{"compound": "Y2Ni4AlSi3", "space_group": "P-4m2", "system": "-0.8% biaxial strain in the (001) plane", "method": "PBEsol+DMFT", "highest long-lived on-site d-electron moment in the paramagnetic (PM) phase [μB]": 0.093, "largest instantaneous d-shell moment m_inst [μB]": 1.002, "mass enhancement m*/m": 1.146}